According to PET-OMAD-S (machine-learned potential), TaNbC2 in Imm2 has a G_Hill of 118.3 GPa, a Hill-averaged Young's modulus of 308.8 GPa, a Voigt-Reuss-Hill Poisson ratio ν_VRH of 0.305, an aggregate compressional wave velocity V_P of 6.212 km/s, a transverse acoustic velocity v_T in polycrystalline form of 3.291 km/s and a θ_D from elastic constants of 487.7 K.

At the PET-OMat-S (machine-learned potential) level, CdMnSe2 in R3m (remark: not the ground state) shows a G_Hill of 12.80 GPa, a Hill-averaged Young's modulus of 35.12 GPa, an elastic stiffness c11 of 67.41 GPa, an elastic stiffness c12 of 38.00 GPa, an elastic stiffness c13 of 32.58 GPa and an elastic stiffness c33 of 68.97 GPa.